| Formula | Case | Functional | Remark | Result |
|---|---|---|---|---|
| silicon-doped HfO2 in the polar Pca2_1 phase, Si on 3.12% of cation sites | stress-free, one quasi-random Hf31SiO64 cell, uniform polarization reversal through the tetragonal structure | r2SCAN+rVV10 | - | mean anion travel with respect to the cation sublattice 0.521 Å; mean effective charge of an anion over its switching displacement -1.93 e |
| amorphous InGaZnO4 | O atom (bonded to 3 In and 1 Zn; to 2 In and 1 Zn without the defect; 2.65 Å from the defect) at an O vacancy holding two H (charge 0; as two H on metals; the missing O was bonded to 2 In and 1 Zn; nearest metals In at 2.0 Å, In at 2.4 Å, Zn at 3.2 Å, Ga at 3.3 Å and Ga at 3.6 Å) | r²SCAN | not checked against measurements; a learned potential made the glass; with the core hole its sign may differ | initial-state contribution to the O 1s binding energy shift from the average over O atoms in the defect-free film -0.31 eV; initial-state O 1s core-level binding energy shift relative to the same atom in the defect-free structure -0.06 eV |
| amorphous silicon oxycarbide with 9% C and no H (modelled as Si42C10O64) | reaction Si-O + H2 → Si-H + H-O of one molecule with one Si-O bond, at one 1.63 Å bond picked as typical, with the attacked Si bonded to 4 O, and the leaving O to 2 Si at an angle of 134° to the bond | PBE0-D3(BJ) on r2SCAN+rVV10 geometries | the glass is a bond-switching model | computed zone-center band gap of the bare supercell before adding the molecule 7.16 eV; computed reactant-state energy gap of the cell at the Gamma point (molecule alongside) 7.19 eV; computed supercell bandgap at the Γ point in the transition state 6.76 eV; computed supercell band gap at Γ in the product state 7.23 eV |
| gaseous Rh(CO)(NH3)⁺ | cation of: ammine(carbonyl)rhodium | ωB97M-V//ωB97X-D3(BJ) | a ground state's spin is unsure | ground-state spin multiplicity (2S + 1) 3 |
| O-vacancy defect near the interface of an amorphous HfO2 film on amorphous In2O3 | 5.4 Å into the amorphous HfO2 from interface 1, total charge +1, reaction: H in the O vacancy → the vacancy + H on a nearby anion | r2SCAN + harmonic transition-state theory | one path at one site in one model; only H's modes are counted; no tunnelling; not checked against measurements | forward kinetic isotope effect, k_H/k_D, at 125 °C 1.5; forward kinetic isotope effect, k_H/k_D, at 400 °C 1.4 |
| wurtzite AlN with 16.7% Mg and 16.7% Zr on the cation sublattice | (0001) film at +2% biaxial strain, one quasi-random Al32Mg8Zr8N48 cell | PBEsol | not checked against measurements | a-axis lattice constant 3.316 Å; c-axis lattice constant 4.905 Å |
| the reaction Mo(HCl)NCl2* → MoNCl2* + HCl* on Mo/N-terminated β-Mo2N(001) | - | harmonic transition-state theory on optB88-vdW//rev-vdW-DF2 | the same calculation in rev-vdW-DF2 missed its lab check on barriers; a bond is so stretched that an adsorbate may be little more than its pieces | log10 of the forward rate constant in s⁻¹ at 200 °C 11.9; log10 of the forward rate constant in s⁻¹ at 300 °C 12.0; log10 of the forward rate constant in s⁻¹ at 400 °C 12.1 |
| Li atom dissolved interstitially in amorphous Al3O3N | Fermi level at mid-gap | DD-PBE0 on r2SCAN geometries | not checked against measurements; a learned potential made the glass | charge state with the lowest formation energy 1 e |